First-principles data

Calculations on the Sr$_{Hf}$-La$_{Hf}$ associate in m-HfO$_{2}$ with HSE (remark: the host may rearrange around La_Hf–Sr_Hf(0); the host may rearrange around La_Hf–Sr_Hf(-1)) yield a transition level above valence band (0/-1) of 0.91 eV and a transition level below conduction band (0/-1) of 4.78 eV.
Calculations on O vacancy in LuY3O6 [C2] (site 4c at 0.14 0.38 0.26) with HSE yield a transition level above valence band (+2/+1) of 3.00 eV, a transition level below conduction band (+2/+1) of 2.59 eV, a transition level above valence band (+1/0) of 4.07 eV, a transition level below conduction band (+1/0) of 1.52 eV, a transition level above valence band (0/-1) of 5.42 eV and a transition level below conduction band (0/-1) of 0.18 eV.